MnPd15Sn4 (P4/mmm) was studied in r2SCAN meta-GGA, where its nearest neighbours (Mn–Pd) equals 2.76 Å, its nearest neighbours (Pd–Pd) equals 2.76 Å and its nearest neighbours (Pd–Sn) equals 2.80 Å.

AtC2Ca2 (C2/c) was studied in r2SCAN meta-GGA, where its electrons per atom (filled shells, C 2p) equals 3.5, its band centre from the Fermi level (filled shells, C 2p) equals -4.95 eV, its electrons per atom (filled shells, At 6p) equals 5.7 and its band centre from the Fermi level (filled shells, At 6p) equals -4.73 eV.

Ni2ScSi (P63/mmc) was studied in r2SCAN meta-GGA, where its shear modulus equals 80.9 GPa, its Young's modulus equals 206 GPa, its Poisson ratio equals 0.27, its density equals 5.81 g/cm³, its hydrostatic bulk modulus equals 146 GPa and its universal anisotropy index equals 0.14.

Within r2SCAN meta-GGA, Al2Au3Ca (Pnma) is found to have a states at the Fermi level per eV per atom of its element (Ca 3d) of 0.42, a states at the Fermi level per eV per atom of its element (Au 5d) of 0.072 and a states at the Fermi level per eV per atom of its element (Al 3p) of 0.41.

Within r²SCAN+rVV10, C2H3CuN4 (P21/c) is found to have a hole mass (along b) of 2.4 m_e and a hole mass (along c) of 2.8 m_e.

Within r²SCAN+rVV10, Cl6Rb3Sm (P21/c) (remark: 4f levels left out) is found to have an energy above hull of 33 meV/atom and a density of 3.05 g/cm³.

Within r2SCAN meta-GGA, Ge2LaRh2 (I4/mmm) is found to have a states at the Fermi level per eV per atom of its element (La 5d) of 0.68, a states at the Fermi level per eV per atom of its element (La 4f) of 0.083, a states at the Fermi level per eV per atom of its element (Rh 4d) of 0.47, a states at the Fermi level per eV per atom of its element (Ge 4s) of 0.028 and a states at the Fermi level per eV per atom of its element (Ge 4p) of 0.25.

Sr2AlGe2 (C2/m) was studied in r2SCAN meta-GGA, where its volume equals 27 Å³ per atom.

Al3Mg6Sr2 (P-62m) was studied in r2SCAN meta-GGA, where its mean Bader basin volume (Sr) equals 22.5 Å³, its mean Bader basin volume (Mg) equals 14.5 Å³ and its mean Bader basin volume (Al) equals 55.3 Å³.

Ga4Ir5Mn (P4/mmm) was studied in r2SCAN meta-GGA, where its field gradient Vzz (Mn) equals 1.79 ×10²¹ V/m², its field gradient's asymmetry (Mn) equals 0.00, its quadrupole coupling size (Mn) equals 14.3 MHz and its highest NQR line (Mn) equals 4.28 MHz.

Cl8Ga3K (C2/m) was studied in r²SCAN+rVV10, where its mean electron effective mass equals 1.50 electron masses.

Within HSE06 hybrid DFT, O7P2Sr2 (C2/m) is found to have a calculated least direct gap of 7.00 eV and a calculated band gap with spin-orbit coupling of 6.73 eV.

As4HfPd4Zr2 (Pm) was studied in r2SCAN meta-GGA, where its volume equals 18 Å³ per atom.

Ba2InO6Zr (P4/mmm) was studied in r2SCAN meta-GGA, where its mean Bader charge (Ba) equals 1.59 e, its mean Bader charge (In) equals 1.98 e, its mean Bader charge (Zr) equals 2.64 e and its mean Bader charge (O) equals -1.30 e.

Within HSE06 hybrid DFT, CeK2N4Np (P2/m) is found to have a calculated least direct gap of 2.23 eV.

Within r2SCAN meta-GGA, CrMo3 (Cmmm) is found to have a wavelength (dip in reflectance) of 430 nm and a reflectance (dip in reflectance) of 58 %.